Compound, Case, Functional, Remark, C_Q (e²qQ/h) of ¹¹⁵In [MHz]
am-InGaZnO4, "In atom (bonded to 5 O; to 6 O without the defect; 2.27 Å from the defect) at an O vacancy (charge 0; the missing O was bonded to 3 In and 1 Zn; nearest metals Zn at 1.6 Å, In at 2.0 Å, In at 2.3 Å, In at 2.5 Å and Zn at 3.0 Å)", HSE06 on r2SCAN geometries, "such values missed their lab check, which had only other elements; a learned potential made the glass", -251